Simulation summary

When the gas-phase protolysis Si(CH3)4 + CH3C(O)OH → Si(CH3)3(OC(CH3)(O)) + CH4 is calculated with r2SCAN-D4//ωB97X-D3(BJ) (remark: the same calculation in ωB97M-V missed its lab check on activation energies), the enthalpic barrier at 298 K from infinitely separated reactants along the singlet reaction path is 148.8 kJ/mol.

When RhCl3 + H2O2 → Rh(OOH)Cl2 + HCl (gas-phase protonolysis) is calculated with r2SCAN-D4//ωB97X-D3(BJ) (remark: the same calculation in ωB97M-V missed its lab check on activation energies; the saddle lies below the separated products; a ground state's spin is unsure), the enthalpic barrier at 298 K from infinitely separated reactants along the singlet reaction path is -64.1 kJ/mol.

When Rh(CH3O)2F4 + CH3OH → Rh(CH3O)3F3 + HF (gas-phase protonolysis) is calculated with PW6B95-D3(BJ)//ωB97X-D3(BJ) (remark: the same calculation in ωB97M-V missed its lab check on activation energies), the ΔH_act at 298 K (quartet PES, separated reactants as zero) is 31.9 kJ/mol.

When WH(O)2Cl + H2 → WH2(O)2 + HCl (gas-phase protonolysis) is calculated with PW6B95-D3(BJ)//ωB97X-D3(BJ) (remark: the same calculation in ωB97M-V missed its lab check on activation energies; the saddle lies below the separated products), the enthalpic barrier at 298 K from infinitely separated reactants along the singlet reaction path is 134.4 kJ/mol.

When Al(C2H5)2I + HI → Al(C2H5)I2 + C2H6 (gas-phase protonolysis) is calculated with ωB97M-V//ωB97X-D3(BJ) (remark: this method missed its lab check on activation energies), the enthalpic barrier at 298 K from infinitely separated reactants along the singlet reaction path is 9.9 kJ/mol.

We ran r2SCAN-D4//ωB97X-D3(BJ) on the gas-phase ligand-exchange reaction Ti(CH3)Cl3 + SiH2I2 → TiCl3I + SiH2ICH3 (remark: not checked against measurements) and found that its enthalpic barrier at 298 K from infinitely separated reactants along the singlet reaction path is 97.6 kJ/mol.

When the gas-phase ligand-exchange reaction AlH(CH3)2 + SiCl(CH3)3 → AlH(CH3)Cl + Si(CH3)4 is calculated with r2SCAN-D4//ωB97X-D3(BJ) (remark: not checked against measurements), the enthalpic barrier at 298 K from infinitely separated reactants along the singlet reaction path is 77.1 kJ/mol.

We ran ωB97M-V//ωB97X-D3(BJ) on the gas-phase silylation reaction SiH2I2 + SiH2Cl2 → SiH2ISiHCl2 + HI (remark: not checked against measurements) and found that its enthalpic barrier at 298 K from infinitely separated reactants along the singlet reaction path is 220.3 kJ/mol.

We ran PW6B95-D3(BJ)//ωB97X-D3(BJ) on the gas-phase protolysis Rh(cod)Cp + PH3 → Rh(PH2)(cod) + CpH (cod: 1,5-cyclooctadiene) (remark: the same calculation in ωB97M-V missed its lab check on activation energies; the saddle lies below the separated products) and found that its enthalpic barrier at 298 K from infinitely separated reactants along the singlet reaction path is 111.8 kJ/mol.

We ran CCSD(T)//ωB97X-D3(BJ) on Mo(OH)2Cl2 + H2O → Mo(OH)3Cl + HCl (gas-phase protonolysis) (remark: the same calculation in ωB97M-V missed its lab check on activation energies; the saddle lies below the separated products; its basis overbinds saddles with such heavy atoms, so the barrier is probably too low) and found that its Δ‡H at 298 K (triplet PES, referenced to separated reactants) is -11.9 kJ/mol.

We ran ωB97M-V//ωB97X-D3(BJ) on the gas-phase ligand-exchange reaction SiH2I2 + SiCl4 → SiHClI2 + SiHCl3 (remark: not checked against measurements) and found that its enthalpic barrier at 298 K from infinitely separated reactants along the singlet reaction path is 180.4 kJ/mol.

When the gas-phase abstraction Ti(N(CH3)2)2Cl2 + H → Ti(N(CH3)2)2Cl + HCl is calculated with PBE0-D3(BJ)//ωB97X-D3(BJ) (remark: the same calculation in ωB97M-V missed its lab check on activation energies; a lower saddle may exist), the ΔH‡(298 K) relative to separated reactants on the doublet surface is 37.4 kJ/mol.

We ran ωB97M-V//ωB97X-D3(BJ) on W(CH3)5F + HF → W(CH3)4F2 + CH4 (gas-phase protonolysis) (remark: this method missed its lab check on activation energies) and found that its enthalpic barrier at 298 K from infinitely separated reactants along the singlet reaction path is 15.2 kJ/mol.

We ran PW6B95-D3(BJ)//ωB97X-D3(BJ) on the gas-phase protolysis of the iridium acetylacetonate Ir(acac)(CO)2 by CH3SH to give Ir(CH3S)(CO)2 + Hacac (enol) (Hacac: acetylacetone (enol), acac: acetylacetonate) (remark: the same calculation in ωB97M-V missed its lab check on activation energies; the saddle lies below the separated products; part of the path wasn't followed, so the barrier may be higher) and found that its enthalpic barrier at 298 K from infinitely separated reactants along the singlet reaction path is 28.7 kJ/mol.

We ran r2SCAN-D4//ωB97X-D3(BJ) on the gas-phase insertion SiHCl3 + SiHCl → SiH2ClSiCl3 (remark: the same calculation in ωB97M-V missed its lab check on activation energies) and found that its enthalpic barrier at 298 K from infinitely separated reactants along the singlet reaction path is -19.4 kJ/mol.

When the gas-phase abstraction Cu(hfac)(vtms) + OH → Cu(Si(CH2)(CH3)2(CHCH2))(hfac) + H2O (hfac: hexafluoroacetylacetonate, vtms: vinyltrimethylsilane, SiC5H12) is calculated with PBE0-D3(BJ)//ωB97X-D3(BJ) (remark: the same calculation in ωB97M-V missed its lab check on activation energies), the ΔH‡(298 K) relative to separated reactants on the doublet surface is -39.0 kJ/mol.

When the gas-phase ligand-exchange reaction SiHCl3 + BBr3 → SiBrCl3 + BHBr2 is calculated with PBE0-D3(BJ)//ωB97X-D3(BJ) (remark: not checked against measurements), the enthalpic barrier at 298 K from infinitely separated reactants along the singlet reaction path is 88.1 kJ/mol.

We ran CCSD(T)//ωB97X-D3(BJ) on TiF4 + CH3CH2OH → Ti(CH3CH2O)F3 + HF (gas-phase protonolysis) (remark: the same calculation in ωB97M-V missed its lab check on activation energies; the saddle lies below the separated products; its basis overbinds saddles with such heavy atoms, so the barrier is probably too low) and found that its enthalpic barrier at 298 K from infinitely separated reactants along the singlet reaction path is 6.0 kJ/mol.

When the vapor-phase abstraction reaction of Al(C2H5)3 with bromine atoms producing Al(C2H4)(C2H5)2 and HBr is calculated with r2SCAN-D4//ωB97X-D3(BJ) (remark: the same calculation in ωB97M-V missed its lab check on activation energies; the saddle lies below the separated products), the ΔH‡(298 K) relative to separated reactants on the doublet surface is -45.7 kJ/mol.

When the gas-phase ligand exchange MoO2(acac)2 + Al(CH3)2Cl → MoO2(acac)Cl + Al(acac)(CH3)2 (acac: acetylacetonate) is calculated with r2SCAN-D4//ωB97X-D3(BJ) (remark: not checked against measurements), the enthalpic barrier at 298 K from infinitely separated reactants along the singlet reaction path is -68.5 kJ/mol.

We ran PW6B95-D3(BJ)//ωB97X-D3(BJ) on the gas-phase reaction MoCp2 + Si(OOH)(OSiH3)3 → MoH(OOSi(OSiH3)3)Cp2 (second reactant: a molecular model of a hydroperoxide; surface modeled: silica) (remark: not checked against measurements) and found that its enthalpic barrier at 298 K from infinitely separated reactants along the singlet reaction path is -2.7 kJ/mol.

When WBr5 + HCOOH → W(HCOO)Br4 + HBr (gas-phase protonolysis) is calculated with r2SCAN-D4//ωB97X-D3(BJ) (remark: the same calculation in ωB97M-V missed its lab check on activation energies; strong spin-orbit coupling is left out), the ΔH‡(298 K) relative to separated reactants on the doublet surface is 6.7 kJ/mol.

We ran PW6B95-D3(BJ)//ωB97X-D3(BJ) on the gas-phase ligand exchange Ru(CH3)Cp(CO)2 + SiH3N(CH3)2 → Ru(N(CH3)2)Cp(CO)2 + SiH3CH3 (remark: not checked against measurements) and found that its enthalpic barrier at 298 K from infinitely separated reactants along the singlet reaction path is 237.0 kJ/mol.

When the gas-phase oxidative addition of CH3OH to Co(CH2CHCH2)(CO)2 to form CoH(CH2CHCH2)(CH3O)(CO)2 is calculated with r2SCAN-D4//ωB97X-D3(BJ) (remark: the same calculation in ωB97M-V missed its lab check on activation energies), the enthalpic barrier at 298 K from infinitely separated reactants along the singlet reaction path is 96.1 kJ/mol.